{"compound": "EuSi(PO4)2", "space_group": "P-3, No. 147", "method": "PBEsol with Hubbard-I f levels", "computed energy gap within Hubbard-I (either gapless or with a 4f level as a gap edge) [eV]": 3.9}
{"compound": "YbBr3", "space_group": "R-3", "method": "PBEsol with Hubbard-I f levels", "computed energy gap within Hubbard-I (either gapless or with a 4f level as a gap edge) [eV]": 2.2}
{"compound": "Eu2O3 (europia)", "space_group": "R-3c, No. 167", "method": "PBEsol with Hubbard-I f levels", "computed energy gap within Hubbard-I (either gapless or with a 4f level as a gap edge) [eV]": 3.3}
{"compound": "TmPt4Hg", "space_group": "F-43m, No. 216", "method": "PBEsol with Hubbard-I f levels", "computed energy gap within Hubbard-I (either gapless or with a 4f level as a gap edge) [eV]": 0.0}
{"compound": "SrYb3O4", "space_group": "Pm-3m", "method": "PBEsol with Hubbard-I f levels", "computed energy gap within Hubbard-I (either gapless or with a 4f level as a gap edge) [eV]": 0.8}